Simulation summary

Within HSE06 on r2SCAN geometries, a Ga atom (bonded to 4 O; 2.92 Å from the defect) at interstitial H (charge -1; as a hydroxyl; nearest metals Ga at 2.5 Å, Ga at 2.5 Å, Ga at 2.8 Å, Ga at 2.9 Å and In at 3.0 Å) in amorphous InGaZnO4 (remark: such values missed their lab check; a learned potential made the glass; metals trap two of the electrons, and in HSE06 such forms are almost never as stable as charge +1; includes a lasting rearrangement of the glass; the sign means little, as η is near 1) is found to have a quadrupole coupling C_Q of ⁷¹Ga of -13.6 MHz.
The Si primary knock-on atom (PKA) in Si (Fd-3m) (144-atom cell, T = 0 K, struck atom bound to 4 Si atoms, initial momentum tilted about 3° from [211] and 22° from the direction of a bonding partner, Si atom 2.2 Å forward along the recoil axis at a lateral offset of 0.9 Å) was studied in r2SCAN molecular dynamics (remark: not checked against measurements; may be too low, as the damage wasn't relaxed; from the kinematics of one head-on collision with a free atom), where its minimum H ion energy to give the threshold recoil (for any lasting damage) equals 112 eV, its minimum He ion energy to give the threshold recoil (for any lasting damage) equals 34.3 eV, its minimum B ion energy to give the threshold recoil (for any lasting damage) equals 18.7 eV, its minimum F ion energy to give the threshold recoil (for any lasting damage) equals 15.6 eV, its minimum Ar ion energy to give the threshold recoil (for any lasting damage) equals 15.5 eV and its minimum As ion energy to give the threshold recoil (for any lasting damage) equals 18.9 eV.